wurtzite-type Al0.83Sc0.17N with indium substituted on 4.17% of the cation sites, zero pressure, one Al38Sc8In2N48 SQS / r2SCAN+rVV10 / average Born effective charge of N perpendicular to the c axis -2.65 e / mean Z*_33 of N (3 ∥ c) -2.80 e
substitutional Ge at the Ni site 2.1 Å below the Al/Ni-terminated NiAl(110) surface / RPBE on rescaled rev-vdW-DF2 geometries (remark: the same calculation in rev-vdW-DF2 missed its lab check on pure metals; metastable, as a structure with a displaced host atom lies lower) / formation energy of substitutional Ge on the Ni site, referenced to solid Ge and ferromagnetic solid Ni 1.88 eV / E_segr from a like site at 4.2 Å depth to this site (negative if exothermic) -0.51 eV
gas-phase bond fission of AgCl(N2) yielding Ag(N2) + Cl / ωB97M-V//ωB97X-D3(BJ) (remark: not checked against measurements; a ligand is only loosely held, with no true bond) / BDE(0 K) 3.77 eV
amorphous oxide of In and Zn in the atomic ratio 1:1, O atom (bonded to 1 In and 3 Zn; 2.77 Å from the defect) at an O vacancy (charge +2; the missing O was bonded to 4 In; nearest metals In at 2.1 Å, In at 2.3 Å, In at 2.6 Å, In at 2.7 Å and Zn at 3.0 Å) / r²SCAN (remark: such values missed their lab check; a learned potential made the glass; includes a lasting rearrangement of the glass) / nuclear quadrupole coupling constant C_Q of ¹⁷O -4.18 MHz / EFG asymmetry parameter η 0.89
amorphous Si3N4 surface with 4.3 NH2 nm⁻² and 4.3 NH nm⁻², reaction Zr(NMe2)4 → ZrC8H24N4* (in which the surface's N-Si bond parts; Zr(NMe2)4 = tetrakis(dimethylamido)zirconium), surface cell area 1.16 nm² / r2SCAN+rVV10 (remark: one patch of a glass that a learned potential made; the slab has a lower form) / Bader charge of the reacting Si atom at the transition state 3.08 e
hydroxylated ZrO2(-111) in the monoclinic phase, with 4.5 bridging OH/nm², H2O adsorbed on a full inhibitor layer of butanal (bound by butanal + H* → C4H9O*; 3.0 per nm²), surface cell area 1.33 nm² / optB88-vdW//r2SCAN+rVV10 (remark: r2SCAN+rVV10 missed its lab check on layers' densities and losses) / molecular adsorption energy (negative if bound) -1.24 eV
wurtzite AlN with Sc on an Al site paired with a vacant N site at the 180° domain wall on (21-30), IDB* wall with one kink per 2.5 unit cells, moving by kink propagation, q = +1, defect sites (0.333, 0.667, 0) and (0.333, 0.667, 0.5) in the non-polar parent cell, wall area per defect 82 Å² / PBEsol on r2SCAN+rVV10 geometries (remark: not checked against measurements; uncorrected for its images' field, which can attract the wall) / ΔE‡ of the domain-wall step through the defect, easier direction 0.525 eV / barrier to the wall stepping through the defect in the less favourable direction 0.532 eV / E_a for domain-wall motion past the defect (overall, easy direction) 1.182 eV / overall energy barrier for the domain wall to pass the defect, harder direction 1.448 eV
TiN (100), bare, WF6 adsorbed on a full inhibitor layer of acetylacetone (enol) (bound by Hacac → C5H7O2* + ½ H2; 3.4 per nm²), less one molecule per cell,, lateral cell area 1.78 nm², under 10 Pa of gas / transition-state theory on r2SCAN+rVV10 (remark: not checked against measurements; it binds more strongly between the inhibitors; its electronic state is in doubt; the adsorbed precursor is ionized, so this holds only at about one per cell; with estimated vibrations) / log10(equilibrium coverage) of the molecularly adsorbed species at 400 °C, as a fraction of sites and with reactions neglected -3.1